First-principles data

| Crystal | Case | Theory | Remark | Result |
|---|---|---|---|---|
| Si(100)-2×1 with the dangling bond of every dimer atom saturated by one H | etch step (*Si)2(*SiH)SnF + HF(g) + H2O(g) → (*Si)2SnF2 + *SiH2 + H2O(g) (HF breaking the Sn-Si dimer bond, with H2O as the proton's relay; Sn in place of the reacting Si atom), 1.18 nm² cell | r²SCAN+rVV10 | - | Sn-F distance at the transition state (a bond that the reaction forms) 2.05 Å; O-H distance at the transition state (a bond that the reaction forms) 1.05 Å; Si-H distance at the transition state (a bond that the reaction forms) 1.95 Å; fluorine–hydrogen separation in the transition state for the bond that breaks 1.36 Å; oxygen–hydrogen separation in the transition state for the bond that breaks 1.13 Å; tin–silicon separation in the transition state for the bond that breaks 3.43 Å |
| free pair of neutral silicon and rubidium atoms | lowest electronic state found, head-on collision, by centre-of-mass energy | scalar-relativistic MP2 | not checked against measurements | classical turning point at 1 eV 2.248 Å; classical turning point at 3 eV 2.004 Å; classical turning point at 10 eV 1.650 Å; classical turning point at 30 eV 1.349 Å; classical turning point at 100 eV 1.032 Å; classical turning point at 300 eV 0.744 Å |
| aluminum- and cerium-doped Pca2_1 Hf0.5Zr0.5O2 with the two dopants on 6.25% and 3.12% of the cation sites respectively and 1.56% of the O sites vacant for charge compensation | stress-free, one quasi-random Zr15Hf14Al2CeO63 cell | r²SCAN | not checked against measurements | VRH bulk modulus 198 GPa; arithmetic mean of the Voigt and Reuss shear moduli 96 GPa |
| 5-layer stack of MoS2 in AbA CaC AbA BaB AbA stacking | sites lettered from the bottom, anions in capitals | LDA | not checked against measurements | V_2 − V_1 (mean electrostatic potential at each layer's atoms, layers numbered from the bottom) 94.3 mV; V_3 − V_2 (mean electrostatic potential at each layer's atoms, layers numbered from the bottom) -81.6 mV; V_4 − V_3 (mean electrostatic potential at each layer's atoms, layers numbered from the bottom) -2.4 mV; V_5 − V_4 (mean electrostatic potential at each layer's atoms, layers numbered from the bottom) -12.9 mV |
| cyclo[CH(SiCl3)CHCHCHCH] on Si-terminated PtSi(011) (axes b < a < c) | - | optB88-vdW//rev-vdW-DF2 | the same calculation in rev-vdW-DF2 missed its lab check on binding energies | harmonic Gibbs free energy of adsorption at 10 Pa and 200 °C -0.68 eV; harmonic Gibbs free energy of adsorption at 10 Pa and 300 °C -0.37 eV; harmonic Gibbs free energy of adsorption at 10 Pa and 400 °C -0.06 eV |
| silicon vacancy near the interface between SiO2 and Si(001) in model 3 | 3.3 Å into the Si from interface 2, at a site bonded to 4 Si, Fermi level at the VBM of Si, against Si | HSE | one site in one model; the defect moves or rebonds away from this site; a nearby site is lower; not checked against measurements | E^f (q = +1) 2.38 eV |
| Mn substituting for Zr in free-standing monolayer 1T-ZrSe2 | - | rev-vdW-DF2 | not checked against measurements | formation energy when neutral (from α-Mn and hcp Zr) 3.30 eV |
| rs-GaN with 41.7 cation% Er | stress-free, one quasi-random Ga28Er20N48 cell | GGA-PBEsol | the same calculation in r2SCAN+rVV10 missed its lab check | ΔE relative to wurtzite 283.5 meV per formula unit |
| gaseous TiCpF2⁻ | triplet, anion of: (cyclopentadienyl)difluorotitanium | ωB97M-V//ωB97X-D3(BJ) | the singlet is spin-contaminated, so the true gap may differ much; a ground state's spin is unsure | singlet–triplet electronic energy gap (ES − ET) 0.09 eV |
| originally bare (0001) face of alpha-Al2O3 after uptake of 10.2 HBr molecules per square nanometer | removal of one surface atom as H2O(g), 1.37 nm² cell | RPBE//r²SCAN+rVV10 | not checked against measurements; a rebuilt layer, which a real surface needn't reach; an upper bound | E_removal (easiest site found, any ligands from the surface) 0.42 eV |
| the gas-phase dissociative electron attachment e⁻ + nHexNH2 → CH3CH2CH2CH2CH2 + CH2NH2⁻ | parent molecule: hexylamine | PBE0-D3(BJ)//ωB97X-D3(BJ) | not checked against measurements | 0 K thermochemical threshold energy 4.02 eV |
| SiCl4 on the GaN(0001) surface with three F atoms per four top-layer Ga | coverage 0.95 per nm², intact | r²SCAN+rVV10 | partly dissociated, with a bond stretched by over 18%; the slab has an unscreened polarization field; at best metastable, as a reacted form is lower in r2SCAN+rVV10; a bond of the surface opens | adsorption-induced deformation energy of the surface 2.91 eV; adsorbate contribution to the deformation energy 3.00 eV; interaction energy (E_int) of the distorted fragments, adsorbate and surface -7.04 eV; nonlocal dispersion component of E_ads -0.54 eV; ΔZPVE upon adsorption 0.04 eV; maximum harmonic frequency of the adsorbate 767 cm⁻¹ |